{"compound": "Sc2PdSb3", "space_group": "P-4m2", "method": "DFT (LDA)", "remark": "doubtful", "near-Fermi-level density of states (DOS, window half-width ≈ 0.2 eV) [states/eV per atom]": 0.659}
{"compound": "thortveitite-type manganous pyrophosphate", "method": "DFT (r2SCAN)", "mean distance d_avg of the 6 nearest atoms from the Mn site [Å]": 2.195}
{"compound": "A15 Nb3Pt", "system": "ε_biax = -2% in the (110) plane", "measured": "unstrained Nb3Pt (A15, Pm-3n): band gap = 0 eV (a metal, no gap)", "method": "hybrid DFT (HSE06)", "calculated electronic band gap [eV]": 0.00}
{"compound": "BiCaPd6", "space_group": "Cmmm, No. 65", "system": "ordered P4/mmm structure", "method": "DFT (r2SCAN)", "near-Fermi-level density of states (DOS, window half-width ≈ 0.4 eV) [states/eV per atom]": 0.490}
{"compound": "AlNdSi2", "space_group": "P-3m1, No. 164", "method": "MACE-MPA-0 (machine-learned potential)", "enthalpy of formation [eV atom⁻¹]": -0.48}
{"compound": "CaAg6Ge2", "space_group": "P4/mmm", "system": "+2% biaxial strain in the (001) plane", "method": "DFT (PBEsol)", "cell volume per atom [A^3/atom]": 18.8}
{"compound": "Al3As2Ga3Sb4", "space_group": "P3m1, No. 156", "method": "PET-OMat-S+D3(BJ) (machine-learned potential)", "wavenumber of the lowest-lying optical phonon at the Brillouin zone centre (negative if imaginary) [cm⁻¹]": 29.12}
{"compound": "HgTe5Zn4", "space_group": "R3m, No. 160", "method": "DFT (r2SCAN)", "calculated electronic band gap [eV]": 0.86}